ferroelectric o-phase (Pca21) HfO₂ (001) layer between two grounded Ti-terminated TiN (111) contacts, 8 cation planes thick, rock-salt TiN strained to fit the film, abrupt single-domain model, polarization counted from cubic fluorite, with 1 O removed for each outermost cation at its top interface, at the top electrode by LDA on r²SCAN+rVV10 geometries (remark: the same calculation in r2SCAN+rVV10 missed its lab check; electrons in the film probably pin an interface's barrier; includes any change in the interface's bonding) => change in the electron barrier on polarization switching (pointing away from the electrode minus toward it) 0.74 eV
wurtzite Al₀.₆₇Sc₀.₃₃N(0001) thin-film capacitor with its top and bottom Pt(111) electrodes shorted together, 8 cation planes thick, ordered alloy with zigzag chains of the rarer cation, fcc Pt strained to fit the film, abrupt single-domain model, with Ti in place of the metal of the electrode's first plane at its top interface, at the top electrode by PBEsol with a finer k-mesh on r²SCAN+rVV10 geometries (remark: the same calculation in r2SCAN+rVV10 missed its lab check; an electrode reconstructed; includes any change in the interface's bonding) => change in the electron barrier on polarization switching (pointing away from the electrode minus toward it) -0.19 eV
wurtzite-type ZnO(0001) layer contacted on both sides by grounded IrAl(110) electrodes, monodomain ferroelectric 8 cation layers thick, CsCl-type IrAl constrained to its in-plane lattice, abrupt interfaces by RPBE on r²SCAN+rVV10 geometries (remark: the same calculation in r2SCAN+rVV10 missed its lab check; the electrode is strained by up to 6.5%; an electrode reconstructed; a band edge is near the Fermi level in r2SCAN+rVV10, so carriers may spill into the film; includes any change in the interface's bonding) => change in the electron barrier on polarization switching (pointing away from the electrode minus toward it) -0.33 eV
a shorted capacitor of polar (Pca21) HfO2 (001) between Au(111) electrodes, 8 cation planes thick, fcc Au strained to fit the film, abrupt single-domain model, polarization counted from cubic fluorite by RPBE on r²SCAN+rVV10 geometries (remark: the same calculation in r2SCAN+rVV10 missed its lab check; an electrode reconstructed; includes any change in the interface's bonding) => change in the electron barrier on polarization switching (pointing away from the electrode minus toward it) -0.13 eV
ferroelectric o-phase (Pca21) Hf₀.₅Zr₀.₅O₂ (001) layer between two grounded Ti-terminated TiN (111) contacts, 8 cation planes thick, ordered alloy, rock-salt TiN strained to fit the film, abrupt single-domain model, polarization counted from cubic fluorite, with 1/2 F added for each outermost cation at its top interface, at the bottom electrode by PBEsol with a finer k-mesh on r²SCAN+rVV10 geometries (remark: the same calculation in r2SCAN+rVV10 missed its lab check; sensitive to spin; includes any change in the interface's bonding) => change in the electron barrier on polarization switching (pointing away from the electrode minus toward it) 0.43 eV
a shorted capacitor of tetragonal (P4mm) PbTiO3 (001) between VN(001) electrodes, 16 cation planes thick, ending in TiO2 below and PbO above, rock-salt VN strained to fit the film, abrupt single-domain model, at the top electrode by LDA on r²SCAN+rVV10 geometries (remark: the same calculation in r2SCAN+rVV10 missed its lab check; the electrode is strained by up to 5.3%; sensitive to spin; carriers spilled into the film in r2SCAN+rVV10, so barriers and fields reflect a pinned band edge, not the interface; electrons in the film probably pin an interface's barrier; sensitive to the k-mesh; includes any change in the interface's bonding) => change in the electron barrier on polarization switching (pointing away from the electrode minus toward it) -0.05 eV
a shorted capacitor of tetragonal (P4mm) PbTiO3 (001) between Au(001) electrodes, 17 cation planes thick, ending in PbO, fcc Au strained to fit the film, abrupt single-domain model by LDA on r²SCAN+rVV10 geometries (remark: the same calculation in r2SCAN+rVV10 missed its lab check; the electrode is strained by up to 5.7%; a band edge may be pinned at the Fermi level; includes any change in the interface's bonding) => change in the electron barrier on polarization switching (pointing away from the electrode minus toward it) 1.01 eV
short-circuited Mo(110)/Hf₀.₅Zr₀.₅O₂(001)/Mo(110) capacitor with a polar Pca2_1 film, 8 cation planes thick, ordered alloy, bcc Mo strained to fit the film, abrupt single-domain model, polarization counted from cubic fluorite, with Ru in place of the metal of the electrode's first plane at its top interface, at the bottom electrode by LDA on r²SCAN+rVV10 geometries (remark: the same calculation in r2SCAN+rVV10 missed its lab check; an electrode reconstructed; includes any change in the interface's bonding) => change in the electron barrier on polarization switching (pointing away from the electrode minus toward it) 0.20 eV
ferroelectric o-phase (Pca21) ZrO₂ (001) layer between two grounded N-terminated ZrN (111) contacts, 8 cation planes thick, rock-salt ZrN strained to fit the film, single domain, polarization counted from cubic fluorite by LDA on r²SCAN+rVV10 geometries (remark: the same calculation in r2SCAN+rVV10 missed its lab check; the electrode is strained by up to 6.2%; an electrode reconstructed; an interface reacted; includes any change in the interface's bonding) => change in the electron barrier on polarization switching (pointing away from the electrode minus toward it) 0.59 eV
wurtzite Al₀.₆₇Sc₀.₃₃N(0001) thin-film capacitor with its top and bottom Pd(110) electrodes shorted together, single-domain film of 8 cation layers, minority cations ordered in zigzag chains, sharp interfaces, fcc Pd electrodes strained to the film lattice by PBEsol with a finer k-mesh on r²SCAN+rVV10 geometries (remark: the same calculation in r2SCAN+rVV10 missed its lab check; the electrode is strained by up to 5.6%; an electrode reconstructed; includes any change in the interface's bonding) => change in the electron barrier on polarization switching (pointing away from the electrode minus toward it) 0.70 eV
a shorted capacitor of polar (Pca21) Hf0.5Zr0.5O2 (001) between W(110) electrodes, 8 cation planes thick, ordered alloy, bcc W strained to fit the film, abrupt single-domain model, polarization counted from cubic fluorite, with Sc in place of all the outermost cations and 1/2 O removed for each outermost cation at its top interface, at the top electrode by TASK on r²SCAN+rVV10 geometries (remark: the same calculation in r2SCAN+rVV10 missed its lab check; includes any change in the interface's bonding) => change in the electron barrier on polarization switching (pointing away from the electrode minus toward it) 1.73 eV
metal-ferroelectric-metal stack of (001)-oriented P4mm BaTiO₃ and Pt(001) electrodes at zero bias, 17 cation planes thick, ending in BaO, fcc Pt strained to fit the film, abrupt single-domain model, with Sr in place of all the outermost cations at its top interface, at the bottom electrode by r²SCAN+rVV10 (remark: this method missed its lab check; includes any change in the interface's bonding) => change in the electron barrier on polarization switching (pointing away from the electrode minus toward it) -0.48 eV, effective screening length -0.060 Å
short-circuited Ru(0001)/Hf₀.₅Zr₀.₅O₂(111)/Ru(0001) capacitor with a polar Pca2_1 film, 6 cation planes thick, ordered alloy, hcp Ru strained to fit the film, abrupt single-domain model, polarization counted from cubic fluorite, with Mo in place of all the outermost cations and 1 O added for each outermost cation at its top interface, at the bottom electrode by LDA on r²SCAN+rVV10 geometries (remark: the same calculation in r2SCAN+rVV10 missed its lab check; rough, as the potential in the film isn't linear; includes any change in the interface's bonding) => change in the electron barrier on polarization switching (pointing away from the electrode minus toward it) -0.10 eV
ferroelectric o-phase (Pca21) ZrO₂ (001) layer between two grounded Ti-terminated TiN (111) contacts, 8 cation planes thick, rock-salt TiN strained to fit the film, abrupt single-domain model, polarization counted from cubic fluorite, with 1/2 O added for each outermost cation at its top interface, at the bottom electrode by PBEsol with a finer k-mesh on r²SCAN+rVV10 geometries (remark: the same calculation in r2SCAN+rVV10 missed its lab check; a band edge is near the Fermi level in r2SCAN+rVV10, so carriers may spill into the film; electrons in the film probably pin an interface's barrier; includes any change in the interface's bonding) => change in the electron barrier on polarization switching (pointing away from the electrode minus toward it) 0.53 eV
(0001)-oriented wurtzite-type Zn₀.₆₇Mg₀.₃₃O between B-terminated TiB₂(0001) electrodes at zero bias, 8 cation layers thick, ordered alloy with zigzag minority-cation chains, AlB₂-type TiB₂ strained to match the film, abrupt interfaces, single domain by r²SCAN+rVV10 (remark: this method missed its lab check; the electrode is strained by up to 7.3%; an electrode reconstructed; carriers spilled into the film in r2SCAN+rVV10, so barriers and fields reflect a pinned band edge, not the interface; includes any change in the interface's bonding) => change in the electron barrier on polarization switching (pointing away from the electrode minus toward it) -2.38 eV, effective screening length -0.113 Å
short-circuited Ru/wz-Al₀.₆₇Sc₀.₃₃N/Ru heterostructure with all layers (0001)-oriented, 8 cation planes thick, ordered alloy with zigzag chains of the rarer cation, hcp Ru strained to fit the film, abrupt single-domain model, with 2/3 N added for each outermost cation at its top interface, at the top electrode by PBEsol with a finer k-mesh on r²SCAN+rVV10 geometries (remark: the same calculation in r2SCAN+rVV10 missed its lab check; includes any change in the interface's bonding) => change in the electron barrier on polarization switching (pointing away from the electrode minus toward it) 0.23 eV
a shorted capacitor of polar (Pca21) HfO2 (001) between W(110) electrodes, 8 cation planes thick, bcc W strained to fit the film, abrupt single-domain model, polarization counted from cubic fluorite, with 1/2 H added for each outermost cation at its top interface, at the top electrode by LDA on r²SCAN+rVV10 geometries (remark: the same calculation in r2SCAN+rVV10 missed its lab check; includes any change in the interface's bonding) => change in the electron barrier on polarization switching (pointing away from the electrode minus toward it) -0.16 eV
shorted MFM capacitor with a Pca21 Hf₀.₅Zr₀.₅O₂(001) ferroelectric layer and LaNiO₃(001) electrodes (NiO₂ termination), 8 cation planes thick, ordered alloy, cubic perovskite LaNiO3 strained to fit the film, abrupt single-domain model, polarization counted from cubic fluorite by PBEsol on r²SCAN+rVV10 geometries (remark: the same calculation in r2SCAN+rVV10 missed its lab check; the electrode is strained by up to 6.2%; an electrode reconstructed; a band edge is near the Fermi level in r2SCAN+rVV10, so carriers may spill into the film; includes any change in the interface's bonding) => change in the electron barrier on polarization switching (pointing away from the electrode minus toward it) 0.02 eV
wurtzite Al₀.₆₇Sc₀.₃₃N(0001) thin-film capacitor with its top and bottom Mo(110) electrodes shorted together, 8 cation planes thick, ordered alloy with zigzag chains of the rarer cation, bcc Mo strained to fit the film, abrupt single-domain model, with Sc in place of all the outermost cations at its top interface, at the bottom electrode by LDA on r²SCAN+rVV10 geometries (remark: the same calculation in r2SCAN+rVV10 missed its lab check; carriers spilled into the film in r2SCAN+rVV10, so barriers and fields reflect a pinned band edge, not the interface; includes any change in the interface's bonding) => change in the electron barrier on polarization switching (pointing away from the electrode minus toward it) -0.55 eV